monoclinic ScGaAl2N4 (Cm) / HSE / theoretical smallest direct gap 4.545 eV
MgTl2SiTe4 (I-42m), +3% uniaxial strain along [100], other dimensions held / TASK / theoretical smallest direct gap 1.690 eV
tetragonal ZnGa2SnN4 (I-42m), constrained to the ZnGa2GeN4 lattice / PBEsol0 / theoretical smallest direct gap 3.017 eV
orthorhombic Al2S3 (aluminum sulfide) (Imm2) / LDA / theoretical smallest direct gap 1.678 eV [observed: Al2S3 (α, P61): band gap 4.1 eV (300 K)]
rhombohedral In2Al5As4P3 (R3m), -1% biaxial strain parallel to (0001) / PBE0+SOC / theoretical smallest direct gap 2.473 eV
Cd2OS (Cm) / GGA-PBEsol (remark: doubtful: the gap is so narrow that the bands may be crossed or inverted) / theoretical smallest direct gap 0.056 eV
rhombohedral Zn5S3SeTe (R3m), -1.5% biaxial strain parallel to (10-10) / HSE / theoretical smallest direct gap 1.178 eV / energy relative to the unstrained cell 3.822 meV/atom / mean in-plane stress, positive in tension -1.853 GPa
hexagonal Au2GaAlO4 (P-6m2) / HSE / theoretical smallest direct gap 2.640 eV